First-principles data

According to transition-state theory on r²SCAN+rVV10, the reaction Mo(MeCp)(CO)2(NO) → Mo(MeCp)(CO)2(NO)* (between the inhibitors; Mo(MeCp)(CO)2(NO) = dicarbonyl(methylcyclopentadienyl)(nitrosyl)molybdenum) at a full inhibitor layer of bis(dimethylamino)dimethylsilane (bound by SiMe2(NMe2)2 → SiC4H12N* + C2H6N*; 1.1 per nm²) on bare TiN(100) slab (1.78 nm² supercell, gas pressure 10 Pa) (remark: not checked against measurements; from a constrained structure, not a true saddle; its electronic state is in doubt; the top may be a constrained point on the way into the layer; the top may be too high; with estimated vibrations) has a log10 of the net rate per site in s⁻¹, ignoring competing reactions (250 °C) of 1.4 and a log10 of the net rate per site in s⁻¹, ignoring competing reactions (350 °C) of 0.7.
According to optB88-vdW//r²SCAN+rVV10, the reaction Hf(NMe2)4 → Hf(NMe2)3* + NMe2* (Hf(NMe2)4 = tetrakis(dimethylamido)hafnium) at a full inhibitor layer of aniline (bound by aniline → C6H6N* + H*; 2.7 per nm²), less one molecule per cell, on pristine NiSi(010) in the Pnma setting, where b is the smallest lattice parameter (supercell area of 1.13 nm²) (remark: not checked against measurements; the slab has a lower form) has a reaction energy (from the separated reactants to the adsorbed products) of -1.27 eV.
According to transition-state theory on ωB97M-V//r²SCAN+rVV10, the reaction O-H* + Hf(NEtMe)4 → O-Hf(NEtMe)3* + HNEtMe (Hf(NEtMe)4 = tetrakis(ethylmethylamido)hafnium) on hydroxylated m-HfO₂(1̄11) (2.3 terminal OH/nm², 2.3 bridging OH/nm²) (1.31 nm² supercell, gas pressure 10 Pa) (remark: r2SCAN+rVV10 missed its lab check on sticking probabilities) has a Arrhenius activation energy of the reaction from the adsorbed state (250 °C) of 0.16 eV, a log10 of the rate constant of the reaction from the adsorbed state in s⁻¹ (250 °C) of 10.7, a log10 of the reverse rate constant in s⁻¹ (250 °C) of 3.4 and a log10 of the reaction probability per collision (250 °C) of 0.0.
At the transition-state theory on optB88-vdW//r²SCAN+rVV10 level, the reaction Ru(PhEt)(Et-chd) → C16H21Ru* + H* (by C-H scission, and then H2O leaves to the gas, taking the surface's OH with it; Ru(PhEt)(Et-chd) = (1-ethyl-1,4-cyclohexadiene)(ethylbenzene)ruthenium) on wurtzite CoO(0001) with 5.7 bridging OH per nm² (a model of cobalt's native oxide) (1.40 nm² cell, gas at 10 Pa) (remark: r2SCAN+rVV10 missed its lab check on sticking probabilities; a lower path may exist; crowded by its periodic images; this method nearly closes the oxide's gap; with estimated vibrations) shows a log10 of the rate constant of the reaction from the adsorbed state in s⁻¹ (250 °C) of 0.8.
According to r²SCAN+rVV10, the reaction Ru(C5H5)(CO)2* + H2 → RuH(C5H5)(CO)2* + H* (with that H on an atom that held the fragment, and then RuC7H6O2 leaves to the gas) on amorphous Ta2O5 with 4.7 OH per nm², carrying the product of O-H* + RuCpEt(CO)2 → O-Ru(C5H5)(CO)2* + C2H6 (1.27 nm² cell) (remark: one patch of a glass that a learned potential made; the slab has a lower form) has a H-O distance at the transition state (a bond that the reaction forms) of 2.06 Å, a Ru-H distance at the transition state (a bond that the reaction forms) of 2.27 Å, a H-H distance at the transition state (a bond that the reaction breaks) of 0.76 Å, a lower bound on the transition state's imaginary frequency of 279 cm-1 and a zero-point correction to the transition-state energy (relative to the separated reactants) of 0.08 eV.
According to optB88-vdW//r²SCAN+rVV10, the reaction HfCl4 → HfCl3* + Cl* at a full inhibitor layer of (dimethylamino)trimethylsilane (bound by SiMe3(NMe2) → SiC3H9* + C2H6N*; 1.1 per nm²) on Mo(110)-(2×1)-O (0.5 ML, threefold hollow sites) (supercell area of 1.82 nm²) (remark: not checked against measurements) has a reaction energy (from the separated reactants to the adsorbed products) of -1.24 eV.
According to optB88-vdW//r²SCAN+rVV10, tetrakis(dimethylamido)hafnium adsorbed on a full inhibitor layer of (3-aminopropyl)triethoxysilane (bound by APTES → SiC9H22NO3* + H*; 1.7 per nm²) on a-Si₃N₄ with an areal density of 4.3 per nm² for NH₂ and 4.3 per nm² for NH (supercell area of 1.16 nm²) (remark: not checked against measurements; one patch of a glass that a learned potential made; the reference layer relaxed to a lower form; the slab has a lower form) has a molecular adsorption energy (negative if bound) of -1.28 eV.
According to r²SCAN+rVV10, the reaction O-[C5H13O2Si]* + HfCl4 → O-HfCl3* + [C5H13O2Si]Cl at a full inhibitor layer of trimethoxy(propyl)silane (bound by Si(nPr)(OMe)3 + H* → SiC5H13O2* + CH4O; 2.0 per nm²) on amorphous WO₃ slab with a surface OH density of 4.1 per nm², modeling the native oxide on tungsten (supercell area of 1.46 nm²) (remark: not checked against measurements; from a constrained structure, not a true saddle; one patch of a glass that a learned potential made) has a transition-state energy (relative to the separated reactants) of 1.42 eV and an activation barrier (from the adsorbed state) of 2.41 eV.
According to transition-state theory on rev-vdW-DF2//r²SCAN+rVV10, the reaction O-H* + NiCp2 → O-Ni(C5H5)* + CpH (NiCp2 = bis(cyclopentadienyl)nickel) at a full inhibitor layer of (dimethylamino)trimethylsilane (bound by SiMe3(NMe2) + H* → SiC3H9* + C2H7N; 2.8 per nm²) on amorphous SiO2 with 4.1 OH per nm² (1.45 nm² cell, gas at 10 Pa) (remark: not checked against measurements; one patch of a glass that a learned potential made; the slab has a lower form; with estimated vibrations) has a Arrhenius activation energy of the reaction from the adsorbed state (250 °C) of 2.81 eV, a log10 of the rate constant of the reaction from the adsorbed state in s⁻¹ (250 °C) of -14.8, a log10 of the reverse rate constant in s⁻¹ (250 °C) of 5.6 and a log10 of the reaction probability per collision (250 °C) of -27.5.
According to transition-state theory on rev-vdW-DF2//r²SCAN+rVV10, the reaction C6H6N* + H2 → aniline + H* at a full inhibitor layer of aniline (bound by aniline + OH* → C6H6N* + H2O; 2.7 per nm²) on amorphous MoO3 with 4.1 OH per nm² (a model of molybdenum's native oxide) (1.46 nm² cell, gas at 10 Pa) (remark: r2SCAN+rVV10 missed its lab check on layers' densities and losses; a lower path may exist; a structure isn't fully relaxed; one patch of a glass that a learned potential made) has a Arrhenius activation energy of the reaction from the adsorbed state (250 °C) of 1.82 eV, a log10 of the rate constant of the reaction from the adsorbed state in s⁻¹ (250 °C) of -7.8, a log10 of the reverse rate constant in s⁻¹ (250 °C) of 2.0 and a log10 of the reaction probability per collision (250 °C) of -20.1.
At the r²SCAN+rVV10 level, the reaction Hf(NMe2)4 → C8H23HfN4* + H* (by C-H scission, on the surface's metal atoms; Hf(NMe2)4 = tetrakis(dimethylamido)hafnium) at a full inhibitor layer of (dimethylamino)trimethylsilane (bound by SiMe3(NMe2) → SiC3H9* + C2H6N*; 1.1 per nm²), less one molecule per cell, on 0.25 ML O(hcp)/Ru(0001) in the (2×2) phase (supercell area of 1.76 nm²) (remark: not checked against measurements) shows a transition-state energy (relative to the separated reactants) of -2.23 eV, an activation barrier (from the adsorbed state) of 0.73 eV, a shift of the transition-state energy by the inhibitor (inhibited less uninhibited surface, each at its best site) of 0.30 eV and a reaction energy (from the separated reactants to the adsorbed products) of -3.10 eV.
At the rev-vdW-DF2//r²SCAN+rVV10 level, the reaction Mo(PhEt)2 → MoC8H10* + C8H10* (Mo(PhEt)2 = bis(ethylbenzene)molybdenum) on clean (111) surface of copper (supercell area of 1.48 nm²) (remark: r2SCAN+rVV10 missed its lab check on barriers; a structure isn't fully relaxed; the path was followed in a higher electronic state; the saddle may be that of another motion) shows a transition-state energy (relative to the separated reactants) of 0.23 eV.
According to optB88-vdW//r²SCAN+rVV10, the reaction Cl* + Hf(NEtMe)4 → NEtMe* + HfCl(NEtMe)3 (Hf(NEtMe)4 = tetrakis(ethylmethylamido)hafnium) on Cl-capped silicon (100)-(2×1) surface, one Cl on each atom of the dimers (supercell area of 1.18 nm²) (remark: not checked against measurements) has a reaction energy (from the separated reactants to the separated products) of -0.78 eV and a reaction energy (from the separated reactants to the separated products, with the surface annealed) of -0.90 eV.
At the transition-state theory on r²SCAN+rVV10 level, the reaction Hf(NMe2)4 → Hf(NMe2)3* + NMe2* (Hf(NMe2)4 = tetrakis(dimethylamido)hafnium) at a full inhibitor layer of 1-hexene (bound by BuCHCH2 → C6H11* + ½ H2; 3.4 per nm²) on clean (110) surface of tungsten (1.48 nm² supercell, gas pressure 10 Pa) (remark: not checked against measurements; from a constrained structure, not a true saddle; with estimated vibrations) shows a log10 of the prefactor of the reaction from the adsorbed state in s⁻¹ (250 °C) of 8.2 and a log10 of the rate constant of the reaction from the adsorbed state in s⁻¹ (250 °C) of -28.4.
According to HSE06-D3(BJ)//r²SCAN+rVV10, the reaction MoCl5 → MoCl4* + Cl* at a full inhibitor layer of trimethoxy(propyl)silane (bound by Si(nPr)(OMe)3 + H* → SiC5H13O2* + CH4O; 2.3 per nm²), less one molecule per cell, on hydroxylated monoclinic ZrO2(-111), with 4.5 bridging OH per nm² (1.33 nm² cell) (remark: not checked against measurements; in the adsorbed product the ligand only bridges to the surface; other bonds change too) has a reaction energy (from the separated reactants to the adsorbed products) of -3.43 eV.
At the transition-state theory on rev-vdW-DF2//r²SCAN+rVV10 (no better than guessing on published processes) level, the initial uptake of MoF6 with no inhibitor on bare Mo(110) versus 4H-SiC(0001), with one H on each top Si atom (p_precursor = 10 Pa) (remark: this method missed its lab check on sticking probabilities; first steps on ideal surfaces, not a film's selectivity; the limits are for a further step that takes 1 s or no time; this approach missed its lab check on selectivity; uptake on Mo(110) may be too high) shows a lower limit of log10 of the uptake rate on Mo(110) over that on H-terminated SiC (250 °C) of 16.0, a lower limit of log10 of the uptake rate on Mo(110) over that on H-terminated SiC (400 °C) of 13.3, a lower limit of log10 of the uptake rate on Mo(110) over that on H-terminated SiC (550 °C) of 11.5, a upper limit of log10 of the uptake rate on Mo(110) over that on H-terminated SiC (250 °C) of 26.7, a upper limit of log10 of the uptake rate on Mo(110) over that on H-terminated SiC (400 °C) of 21.6 and a upper limit of log10 of the uptake rate on Mo(110) over that on H-terminated SiC (550 °C) of 18.3.
According to transition-state theory on rev-vdW-DF2//r²SCAN+rVV10 (no better than guessing on published processes), the initial uptake of MoOCl4 with no inhibitor on Si(100)-(2×1), with one NH2 and one H on each dimer, and every NH2 on the same side of the row versus amorphous SiO2 with 4.1 OH per nm² (p_precursor = 10 Pa) (remark: this method missed its lab check on sticking probabilities; first steps on ideal surfaces, not a film's selectivity; one patch of a glass that a learned potential made; the slab has a lower form; this approach missed its lab check on selectivity) has a log10 of the uptake rate on nitrided Si over that on SiO2 (250 °C) of 2.2, a log10 of the uptake rate on nitrided Si over that on SiO2 (400 °C) of 2.1 and a log10 of the uptake rate on nitrided Si over that on SiO2 (550 °C) of 1.7.
At the r²SCAN+rVV10 level, the reaction Ru(chd)(CO)3 → C9H7O3Ru* + H* (by C-H scission, on the surface's metal atoms; Ru(chd)(CO)3 = tricarbonyl(1,3-cyclohexadiene)ruthenium) on bare cubic TaN(100), distorted (1.54 nm² cell) (remark: not checked against measurements; a structure isn't fully relaxed; its electronic state is in doubt; other bonds change too; the ideal slab's distortion is peculiar to this cell) shows a reaction energy (from the separated reactants to the adsorbed products) of -3.02 eV.
At the transition-state theory on rev-vdW-DF2//r²SCAN+rVV10 level, the reaction MoCl5 → MoCl4* + Cl* at a full inhibitor layer of phenylphosphonic acid (bound by PhPO3H2 + OH* → PC6H6O3* + H2O; 3.6 per nm²) on a-Al₂O₃ slab with 7.2 surface OH per nm² (1.11 nm² supercell, gas pressure 10 Pa) (remark: not checked against measurements; a higher saddle may lie on the way; an unconfirmed saddle; one patch of a glass that a learned potential made; the slab has a lower form; with estimated vibrations) shows a log10 of the rate constant of the reaction from the adsorbed state in s⁻¹ (400 °C) of -12.5.
According to r²SCAN+rVV10, the reaction MoCl5 → MoCl4* + Cl* at a full inhibitor layer of (dimethylamino)trimethylsilane (bound by SiMe3(NMe2) → SiC5H14N* + ½ H2; 2.0 per nm²), less one molecule per cell, on clean (111) surface of rhodium (supercell area of 0.99 nm²) (remark: r2SCAN+rVV10's magnetism here may be an artefact) has a reacting Mo-Cl distance at the transition state of 2.96 Å, a reacting Mo-Rh distance at the transition state of 2.82 Å and a reacting Cl-Rh distance at the transition state of 2.43 Å.
At the r²SCAN+rVV10 level, H2O adsorbed on a full inhibitor layer of pyridine (bound by pyridine → C5H4N* + H*; 3.8 per nm²) on bare C54-TiSi2(001) (1.57 nm² cell) (remark: the slab has a lower form) shows a change in the cell's dipole moment on adsorption (positive if its positive end points outward) of 0.04 e Å, a change in work function on adsorption of -0.05 eV, a zero-point correction to the adsorption energy of 0.09 eV and a harmonic entropy of adsorption (250 °C, 1 bar) of -149 J/(mol K).
According to r²SCAN+rVV10, bis(ethylcyclopentadienyl)ruthenium adsorbed on a full inhibitor layer of pyridine (bound by pyridine → pyridine*; 1.9 per nm²) on disordered RuO₂ on Ru(0001) with an OH density of 3.8 nm⁻² (ruthenium native-oxide model) (supercell area of 1.57 nm²) (remark: not checked against measurements; one patch of a glass that a learned potential made; the reference layer relaxed to a lower form) has a molecular adsorption energy (negative if bound) of -1.17 eV.